## tetragonal Cu2Cr2As3O in P4/nmm
r2SCAN+rVV10 results
Cr 3d partial density of states at the Fermi level per eV per Cr atom: 0.44
Cu 3d partial density of states at the Fermi level per eV per Cu atom: 0.17
As 4s partial density of states at the Fermi level per eV per As atom: 0.047
As 4p partial density of states at the Fermi level per eV per As atom: 0.49
O 2p partial density of states at the Fermi level per eV per O atom: 0.032

## rhombohedral IrPbK3O6 in R-3c
r2SCAN results
V/N: 16 A^3/atom

## CaMg2Ge2 in P4/nmm
r2SCAN results
dip position in the reflection spectrum: 720 nm
reflectivity at the dip wavelength: 33 %

## Fe2Co5Ge in Pbam
r2SCAN results
ρλ along the worst axis: 16.6 ×10⁻¹⁶ Ω m²
charge-current spin polarization Pj: 71 %

## monoclinic IrFeCa2O6 in C2/m
r2SCAN+U results
net magnetization: 0.7 Bohr magnetons per atom

## RbAg2NbSe4 in Ama2
r2SCAN+rVV10 results
theoretical smallest valence-to-conduction band separation at the same k-point: 1.69 eV

## monoclinic VMgN2 in P2/c
r2SCAN results
C46: -19.7 GPa

## In2GaSn3 in C2/m
r2SCAN results
In 5s partial density of states at the Fermi level per eV per In atom: 0.077
In 5p partial density of states at the Fermi level per eV per In atom: 0.32
Ga 4s partial density of states at the Fermi level per eV per Ga atom: 0.064
Ga 4p partial density of states at the Fermi level per eV per Ga atom: 0.28
Sn 5s partial density of states at the Fermi level per eV per Sn atom: 0.054
Sn 5p partial density of states at the Fermi level per eV per Sn atom: 0.45